DFT results

monoclinic InGaAlTe₃ (space group Cm, No. 8) | PET-OMat-S+D3(BJ) (machine-learned potential) | formation energy from the elements: -0.3 eV atom⁻¹
BaPb2Te3 (space group P-3m1) | DFT-HSE06 | formation energy from the elements: -1.0 eV atom⁻¹
orthorhombic CaNiSi₂ (space group Cmmm, No. 65) | HISS | calculated energy band gap: 0.0 eV
monoclinic Mg₂Ta₂O₇ (space group C2/m, No. 12) | SevenNet-0 (machine-learned potential) | atomic volume: 14 Å³/atom